Simulation summary

r2SCAN+rVV10 and r2SCAN predicts that MgCd2Te3 (Cc) has a highest thickness-shear piezoelectric coupling K² of 0.9 %, a thin-film piezo coefficient e31f (max.) of 0.13 C/m² and a maximum energy harvesting figure of merit of 0.2 GPa.